Simulation summary

- 6H-SiC, started as P63mc: Tersoff (force field) energy difference ΔE with respect to the R3m phase 0.00 meV atom⁻¹